Calculated properties

P-3m1 MgCl2(0001) deposited on Pnma MoO3(100)
functional: r²SCAN+rVV10
ideal work of separation (W_sep): 0.134 J m-2
minimum distance across the interface d_min: 3.09 angstrom
interface dipole barrier: 0.0197 eV